DFT results

* Rh4Sn3Pb5 (P-43m): PBEsol G_Hill 25.51 GPa, isotropic Young's modulus in the Voigt–Reuss–Hill (VRH) scheme 70.30 GPa, highest phonon frequency at q = 0 for the cell used in the calculation 159.6 cm⁻¹, ν_H 0.378, aggregate compressional wave velocity V_P 3.437 km/s, polycrystalline transverse sound velocity 1.523 km/s
* SrPtZn2 (R3m): PET-OMat-S (machine-learned potential) G_Hill 19.88 GPa, isotropic Young's modulus in the Voigt–Reuss–Hill (VRH) scheme 52.94 GPa, elastic stiffness c11 111.1 GPa, elastic stiffness c12 67.38 GPa, elastic stiffness c13 21.64 GPa, elastic stiffness c33 65.13 GPa
* SnGeSeTe (R3m): PET-OMat-S (machine-learned potential) G_Hill 16.52 GPa, isotropic Young's modulus in the Voigt–Reuss–Hill (VRH) scheme 41.61 GPa, elastic stiffness c11 65.00 GPa, elastic stiffness c12 18.86 GPa, elastic stiffness c13 20.16 GPa, elastic stiffness c33 29.68 GPa
* Cs2TeO4 (I4/mmm): SevenNet-l3i5 (machine-learned potential) (remark: doubtful: it relaxed to a cell whose proportions differ from the given one's by over 8%) G_Hill 15.73 GPa, isotropic Young's modulus in the Voigt–Reuss–Hill (VRH) scheme 36.37 GPa, elastic stiffness c11 117.0 GPa, elastic stiffness c12 12.96 GPa, elastic stiffness c13 6.65 GPa, elastic stiffness c33 3.26 GPa
* RuGe (Pm-3m): PBEsol G_Hill 83.13 GPa, isotropic Young's modulus in the Voigt–Reuss–Hill (VRH) scheme 223.4 GPa, elastic stiffness c11 438.9 GPa, elastic stiffness c12 138.6 GPa, elastic stiffness c44 54.72 GPa, ν_H 0.344
* CaIrGa3 (I4mm): PET-OMat-S (machine-learned potential) G_Hill 15.61 GPa, isotropic Young's modulus in the Voigt–Reuss–Hill (VRH) scheme 43.23 GPa, elastic stiffness c11 73.22 GPa, elastic stiffness c12 45.00 GPa, elastic stiffness c13 63.01 GPa, elastic stiffness c33 105.9 GPa
* Hf5ZrO3 (P31m): PET-OMat-S (machine-learned potential) G_Hill 77.78 GPa, isotropic Young's modulus in the Voigt–Reuss–Hill (VRH) scheme 199.7 GPa, elastic stiffness c11 255.0 GPa, elastic stiffness c12 96.08 GPa, elastic stiffness c13 105.4 GPa, elastic stiffness c33 262.7 GPa
* B4PAsSb2 (R3m): PET-OMAD-S+D3(BJ) (machine-learned potential) G_Hill 86.50 GPa, isotropic Young's modulus in the Voigt–Reuss–Hill (VRH) scheme 211.3 GPa, elastic stiffness c11 246.1 GPa, elastic stiffness c12 67.78 GPa, elastic stiffness c13 60.32 GPa, elastic stiffness c33 270.3 GPa
* TaPtCoAl (P4mm): PET-OMat-S (machine-learned potential) G_Hill 100.2 GPa, isotropic Young's modulus in the Voigt–Reuss–Hill (VRH) scheme 258.4 GPa, elastic stiffness c11 338.3 GPa, elastic stiffness c12 123.2 GPa, elastic stiffness c13 152.4 GPa, elastic stiffness c33 314.8 GPa
* RbKCu2Se2 (P-3m1): PET-OMat-S+D3(BJ) (machine-learned potential) G_Hill 26.28 GPa, isotropic Young's modulus in the Voigt–Reuss–Hill (VRH) scheme 64.99 GPa, elastic stiffness c11 103.4 GPa, elastic stiffness c12 34.62 GPa, elastic stiffness c13 16.31 GPa, elastic stiffness c33 53.96 GPa
* NaCdP (P4/nmm): PBEsol G_Hill 20.69 GPa, isotropic Young's modulus in the Voigt–Reuss–Hill (VRH) scheme 53.29 GPa, elastic stiffness c11 90.20 GPa, elastic stiffness c12 14.14 GPa, elastic stiffness c13 23.69 GPa
* Hf2MnFeRu4 (I4/mmm): PET-OMat-S (machine-learned potential) G_Hill 95.52 GPa, isotropic Young's modulus in the Voigt–Reuss–Hill (VRH) scheme 247.8 GPa, elastic stiffness c11 319.0 GPa, elastic stiffness c12 150.9 GPa, elastic stiffness c13 148.3 GPa, elastic stiffness c33 298.7 GPa
* Cd3ZnSTe3 (R3m): PBEsol G_Hill 16.62 GPa, isotropic Young's modulus in the Voigt–Reuss–Hill (VRH) scheme 44.54 GPa, elastic stiffness c11 72.13 GPa, elastic stiffness c12 33.78 GPa, elastic stiffness c13 31.44 GPa
* In3Ga3AlSb7 (R3m): PET-MAD-S 1.6 (machine-learned potential) G_Hill 23.73 GPa, isotropic Young's modulus in the Voigt–Reuss–Hill (VRH) scheme 60.53 GPa, elastic stiffness c11 79.89 GPa, elastic stiffness c12 28.55 GPa, elastic stiffness c13 24.63 GPa, elastic stiffness c33 89.52 GPa
* Cu4SO3 (I-42m): MACE-MPA-0 (machine-learned potential) G_Hill 14.45 GPa, isotropic Young's modulus in the Voigt–Reuss–Hill (VRH) scheme 41.58 GPa, highest phonon frequency at q = 0 for the cell used in the calculation 464.2 cm⁻¹, E_mix (ref. CuO and CuS, both P42/mmc) 51.25 meV per atom, ν_H 0.439
* Hf2IrSi2 (Immm): SevenNet-0 (machine-learned potential) G_Hill 45.82 GPa, isotropic Young's modulus in the Voigt–Reuss–Hill (VRH) scheme 126.7 GPa, ν_H 0.383, aggregate compressional wave velocity V_P 4.460 km/s, polycrystalline transverse sound velocity 1.945 km/s, Debye temperature from elastic constants 256.3 K